First-principles data

Q: What does harmonic transition-state theory on optB88-vdW//rev-vdW-DF2 give for the reaction Ru(C2H5)(CO)2* → Ru(CO)2* + C2H5* on Ru(10-15) (remark: the same calculation in rev-vdW-DF2 missed its lab check on barriers)?
A: The log10 of the rate constant of the forward reaction in s⁻¹ at 200 °C is 11.9, the log10 of the rate constant of the forward reaction in s⁻¹ at 300 °C is 12.3, the log10 of the rate constant of the forward reaction in s⁻¹ at 400 °C is 12.5 and the log10 of the reverse rate constant in s⁻¹ at 300 °C, per site at unit coverages is 11.1.